First-principles data

amorphous Ta2O5 with 4.7 OH per nm², reaction [C2H3O2]* + MoCl5 → Cl* + [C2H3O2]MoCl4* at a full inhibitor layer of acetic acid (bound by AcOH + OH* → C2H3O2* + H2O; 3.9 per nm²), 1.27 nm² cell, gas at 10 Pa | transition-state theory on r2SCAN+rVV10 (remark: not checked against measurements; from a constrained structure, not a true saddle; in the adsorbed product the ligand only bridges to the surface; one patch of a glass that a learned potential made; other bonds change too; the product can fall back, so it assumes a further step that takes 1 s; the slab has a lower form; with estimated vibrations) | common logarithm of the net per-site reaction rate in s⁻¹ at 250 °C, competition from other reactions ignored: 0.6 | common logarithm of the net per-site reaction rate in s⁻¹ at 400 °C, competition from other reactions ignored: -2.2 | common logarithm of the net per-site reaction rate in s⁻¹ at 550 °C, competition from other reactions ignored: -4.2
transformation of NH3 plus Si(OH)2(SiH3)2 into Si(OH)2(NH2)(SiH3) plus SiH4 under aqueous conditions, 1 mol dm⁻³ in pure water, undissociated forms, no explicit solvent | LC-ωPBE-D3(BJ)/SMD//B3LYP-D4 (remark: checked against only a few measurements) | ΔrG(25 °C): -70.8 kJ mol⁻¹
cubic boron phosphide, O_P defect | r2SCAN with HSE06 band edges (remark: this method missed its lab check) | most positive stable charge state: 1 e
C2H4NO2⁻ in aqueous solution, singlet; ligand, in any protonation state: glycinate | ωB97M-V/SMD//B3LYP-D4 with no outer waters | most negative donor-atom IAO charge: -0.80 e | most positive IAO partial charge among the hydrogen atoms: 0.298 e
gas-phase pre-insertion complex of CuCl and SiH2 leading to Cu(SiH2Cl), singlet state | r2SCAN-D4//ωB97X-D3(BJ) (remark: not checked against measurements) | ΔH_298 with respect to the isolated reactants: -241.1 kJ mol⁻¹
gaseous ZrEtCl3, name: trichloro(ethyl)zirconium | ωB97M-V//ωB97X-D3(BJ) | proportion of Zr 4d character in the extra electron's orbital in the optimised anion structure: 76 % | proportion of Cl 3p character in the extra electron's orbital in the optimised anion structure: 9 % | proportion of Zr 5s character in the extra electron's orbital in the optimised anion structure: 8 % | share of the attached electron's orbital in the relaxed anion not accounted for by the isolated atoms' occupied shells: 7 % | r_rms of the extra electron's orbital in the relaxed anion: 1.6 Å
amorphous InGaZnO4 with a low mass density of 4.75 g cm⁻³, H atom (of a hydroxyl; nearest O at 1.034 and 1.46 Å; its O has Ga at 1.81 Å (which has 4 O), Zn at 1.96 Å (4 O)) at interstitial H (charge +1; as a hydroxyl; nearest metals Ga at 2.2 Å, Zn at 2.3 Å, Zn at 2.4 Å, In at 3.1 Å and Ga at 3.1 Å) | DFT-r2SCAN (remark: such values missed their lab check, which had only other elements; a learned potential made the glass; includes a lasting rearrangement of the glass) | C_Q (e²qQ/h) of ²H: 0.127 MHz | EFG asymmetry parameter η: 0.22
amorphous SiO2 with 4.1 OH per nm², reaction O-H* + (O)2GaMe* → (O)3Ga* + CH4 (later ligand exchange; following O-H* + GaMe3 → O-GaMe2* + CH4 and then O-H* + O-GaMe2* → (O)2GaMe* + CH4; the grafted Ga is bonded to two O of the surface), 1.45 nm² cell | r2SCAN+rVV10 (remark: may be largely strain; one patch of a glass that a learned potential made) | formed Ga-O bond length in the final state (FS): 1.84 Å
shorted thin-film capacitor of wurtzite-structured Zn0.67Mg0.33O(0001) with Nb-terminated NbN(111) as top and bottom electrodes, 8 cation planes thick, ordered alloy with zigzag chains of the rarer cation, rock-salt NbN strained to fit the film, single domain, at the interface that the polarization points away from | r2SCAN+rVV10 (remark: not checked against measurements; an interface reacted) | N_contacts/A for O(film)–Nb(electrode): 18.4 per nm² | d_min(O_film–Nb_electrode): 2.03 Å | mean contact distance d(O_film–Nb_electrode): 2.07 Å | N_contacts/A for Zn(film)–Nb(electrode): 22.0 per nm² | d_min(Zn_film–Nb_electrode): 2.90 Å | mean contact distance d(Zn_film–Nb_electrode): 3.05 Å
ruthenium metal (P63/mmc, hexagonal), hop of a single Al impurity into an adjacent Ru vacancy, jump vector (0.33, 0.67, 0.5) in fractional coordinates, jump length 2.64 Å | r2SCAN + a wind-force scattering model (remark: this method missed its lab check; its sign is often wrong in transition metals) | wind effective valence times resistivity, K, with the current parallel to the atomic jump (negative sign for a wind force along the electron flow): 70 micro-ohm cm | electron-wind coefficient K = Z*_wind ρ for current along c (negative for a push along the electron flow): 80 micro-ohm cm | electromigration wind-force coefficient K, Z*_wind·ρ, current ⊥ c (negative when the force is along the electron flow): 51 micro-ohm cm
Si(100)-(2×1) passivated with one H per dimer atom (two per dimer), etch step (*Si)2(*SiH)SnF + HF(g) + H2O(g) → (*Si)(*SiH)SnF2 + *SiH + H2O(g) (HF breaking the Sn-Si back bond, with H2O as the proton's relay; Sn in place of the reacting Si atom), 1.18 nm² surface cell | r2SCAN+rVV10 | difference in zero-point energy between the transition state and the adsorbed state (TS minus adsorbed): -0.15 eV | zero-point vibrational energy correction to the TS energy, with separated reactants as the zero of energy: 0.02 eV | ZPE correction to the coadsorption energy of the two reactant molecules before reaction: 0.17 eV | zero-point energy correction to the reaction energy, from separated reactants to separated products: 0.00 eV
m-hafnia, P_Hf defect, spin-1/2 center with charge 0 and roughly C1 symmetry | DD-PBE0 on HSE06 geometries (remark: this charge is never the stable one) | total net spin on hafnium atoms: 0.02 electrons | total net spin on oxygen atoms: 0.42 electrons | total net spin on phosphorus atoms: 0.56 electrons
interstitially dissolved N at the [1-10] symmetric tilt Σ3 (111) grain boundary in CsCl-type IrAl, Γ = 1/0.62 atoms/nm² | DFT-r2SCAN (remark: not checked against measurements; the fracture surfaces are metastable) | change in Griffith work of interfacial separation per solute atom (Rice-Wang, negative if embrittling), solute at the energetically preferred site on either fracture surface: -0.39 eV | change in work of separation per area, solute in the most favourable surface site on either side of the fracture: -0.10 J/m^2 | segregation energy at the free surface for the solute in its preferred site on either fracture surface, zero at an interstitial site in bulk IrAl (negative = segregates): -2.91 eV
YNiAl (P-62m, hexagonal), r2SCAN-optimized geometry | r2SCAN+SOC | ⟨vF⟩: 4.03 ×10⁵ m/s
wurtzite GaN (P63mc), interstitial Pd, in the lowest form on its migration path | DFT-PBEsol (remark: a rival form or path lies close; the supercell may bias an open shell's anisotropy; not checked against measurements) | lowest principal value of the elastic dipole tensor for q = +2, EF = E_VBM (positive = expansive): 19.2 eV | intermediate principal double-force moment of the defect (elastic dipole, positive = expansive), charge +2, Fermi level at the top of the valence band: 23.4 eV | largest elastic dipole eigenvalue at charge +2, Fermi energy at the valence-band maximum (positive if the lattice expands): 25.3 eV
the aqueous cleavage of the Si-Si bond of Si(OH)3-SiH3 (a cluster model of silicon) by HF2⁻, 3 further explicit waters, etchant at 1 mol/L, associative path | DLPNO-CCSD(T)/CBS//B3LYP-D4 plus ωB97M-V/SMD solvation (remark: this method missed its lab check) | G(reactant complex) − G(separated reactants) at 25 °C: 11.7 kJ mol⁻¹ | free energy of the Si–F bond-forming transition state TS1 relative to the isolated reactants at 25 °C: 55.4 kJ mol⁻¹ | ΔGIM relative to the sum of the isolated reactants (adduct intermediate, T = 25 °C): 29.4 kJ mol⁻¹ | free energy of the second transition state (Si–Si bond breaking with hydrogen transfer) with respect to the isolated reactants at 25 °C: 49.1 kJ mol⁻¹ | ΔG(separated reactants → product complex) at 25 °C: -122.9 kJ mol⁻¹
amorphous indium gallium zinc oxide with an atomic ratio of In:Ga:Zn = 1:3:6, O atom (bonded to 2 Ga and 2 Zn; 3.15 Å from the defect) at an O vacancy holding one H (charge -1; as H on metal; the missing O was bonded to 1 Ga and 2 Zn; nearest metals Ga at 1.5 Å, Zn at 1.7 Å, Zn at 1.8 Å, Zn at 2.7 Å and Ga at 3.3 Å) | DFT-r2SCAN (remark: not checked against measurements; a learned potential made the glass; metals trap two of the electrons, and in HSE06 such forms are almost never as stable as charge +1; without the cell's charged background, about 0.2 eV higher per unit of positive charge; with the core hole its sign may differ) | initial-state O 1s core-level binding energy shift relative to the O average in the defect-free film: 0.52 eV | O 1s binding energy shift in the initial-state approximation, relative to the same atom without the defect: -0.05 eV
gas-phase dissociative electron attachment e⁻ + AlMe(acac) → Al(acac)⁻ + CH3, acac: acetylacetonato | ωB97M-V//ωB97X-D3(BJ) (remark: not checked against measurements) | 0 K thermochemical threshold energy: 1.17 eV
In-Zn-O in the amorphous phase (In:Zn at. ratio 1:5), In atom (neighbours O at 2.10, 2.10, 2.11, 2.14 and 2.16 Å; nearest metal Zn at 2.94 Å; 4.99 Å from the defect) at an O vacancy (charge +1; the missing O was bonded to 2 In and 2 Zn; nearest metals In at 2.0 Å, Zn at 2.1 Å, In at 2.5 Å, Zn at 2.6 Å and Zn at 3.4 Å) | DFT-r2SCAN (remark: not checked against measurements; a learned potential made the glass; it may ionize in a larger cell; this method's Ga and In couplings were 30 to 70% too small in two measured radicals; the isotropic part lacks core polarization; this form is never the stable one in HSE06) | a_iso(¹¹⁵In): 136 MHz | ¹¹⁵In hyperfine interaction along the principal axis of weakest coupling: 132 MHz | intermediate-magnitude principal value of the ¹¹⁵In hyperfine tensor: 132 MHz | largest-magnitude principal value of the ¹¹⁵In hyperfine tensor: 145 MHz
dititanium nitride (P42/mnm, tetragonal), Co diffusion by exchange with a vacancy, Ti-site substitutional–vacancy pair, vacancy also on the Ti site | PBEsol on r2SCAN geometries (remark: not checked against measurements) | solute–vacancy binding enthalpy at 0 K (positive when the pair is bound): 0.59 eV
entrance-channel complex of the gas-phase RhCl(PF3)2 + HI → RhHClI(PF3)2 oxidative addition, singlet state | PW6B95-D3(BJ)//ωB97X-D3(BJ) (remark: not checked against measurements) | ΔH_298 with respect to the isolated reactants: -78.5 kJ mol⁻¹
gas-phase reaction BiMe2(NCO) → BiMe2 + NCO | ωB97M-V//PBE0-D3(BJ) (remark: not checked against measurements) | ΔH_diss(298 K) of the bond: 307.5 kJ mol⁻¹ | G(products) − G(reactants) at 298 K and 1 bar: 261 kJ mol⁻¹ | G(products) − G(reactants) at 500 K and 1 bar: 229 kJ mol⁻¹ | G(products) − G(reactants) at 700 K and 1 bar: 196 kJ mol⁻¹
gas-phase dissociative electron attachment e⁻ + WO2Me2 → W(O)Me2 + O⁻ | ωB97M-V//ωB97X-D3(BJ) (remark: not checked against measurements; a ground state's spin is unsure) | 0 K thermochemical threshold energy: 6.08 eV
zirconium trialuminide (I4/mmm, tetragonal), H_i defect, Al3Zr-type structure | r2SCAN + defect scattering theory (remark: not checked against measurements) | orientationally averaged specific residual resistivity (dilute limit): 2.58 μΩ cm per at.% | Δρ0,a/c in the dilute limit: 1.60 μΩ cm per at.% | out-of-plane (c-axis) residual resistivity per at.%, dilute limit: 4.55 μΩ cm per at.%